Task: estimate the RPBE//r2SCAN+rVV10 result for the reaction ScBr* + F* + SiBr4(g) → ScBr2* + SiFBr3(g) at a top Sc atom (originally bonded to 5 F) on fivefold-coordinated site on ScF3(100) (surface area of 1.62 nm² per cell) (remark: not checked against measurements; a state may be metastable).
Answer: reaction energy of the ligand's uptake 0.20 eV

Task: estimate the DFT-HSE06 result for V_Hf in baddeleyite-type HfO2 (charge -3, spin 1/2, about C1 symmetry, nucleus: Hf with 7 O at 1.95 to 2.28 Å, 4.65 Å from the atom with the most spin) (remark: this charge is never the stable one; the isotropic part lacks core polarization).
Answer: principal ¹⁷⁷Hf hyperfine value (smallest in size) 1.30 MHz, principal ¹⁷⁷Hf hyperfine value (middle in size) 1.32 MHz and principal ¹⁷⁷Hf hyperfine value (largest in size) 2.08 MHz

Q: What does ωB97M-V/SMD//B3LYP-D4 with no outer waters give for the aqueous conversion of [Zr(C2O4)(H2O)6]²⁺ (dodecahedral, singlet, ligand bound by 2 carboxyl O) to [Zr(C2O4)(H2O)5]²⁺ (capped trigonal prismatic, singlet, ligand bound by 2 carboxyl O) (balanced by liquid water; ligand, in any protonation state: oxalate) (remark: not checked against measurements)?
A: The standard Gibbs energy change at 25 °C is 13.4 kJ/mol.

Q: What does harmonic transition-state theory on RPBE//rev-vdW-DF2 give for the ALD surface step Si2H6* + Cl* → SiH3SiH2* + HCl* on the Ni-terminated δ-Ni2Si(100) slab (b < a < c convention) (remark: a bond is so stretched that an adsorbate may be little more than its pieces)?
A: The log10 of the backward rate constant in s⁻¹ (300 °C, per site at unit coverages) is 8.5.